Calculated properties

compound, symmetry, functional, heat of formation [eV per atom]
CdGaAlTeS3, P1, r2SCAN+rVV10, -0.85
Na2ThPuSe4, "P2/m, monoclinic", r2SCAN+rVV10, -1.76
Th8In, "I4/mmm, tetragonal", r²SCAN, -0.05
K2Ac2NpS6, C2/m, r2SCAN+rVV10, -2.06
LaIrC, "P42/mmc, tetragonal", r²SCAN, -0.56
MgPtAs, "F-43m, cubic", r²SCAN, -0.67
NaInGeTe4, "I-4, tetragonal", r2SCAN+rVV10, -0.42
MgPt15Zn4, "P4/mmm, tetragonal", r²SCAN, -0.42
TiMnCo4, F-43m, r²SCAN, -0.21
GeIr2Se5, P2/m, r2SCAN+rVV10, -0.45
Mn2IrTe6, P-31m, r2SCAN+rVV10, -0.35
RbNaSiF6, P312, r²SCAN, -3.36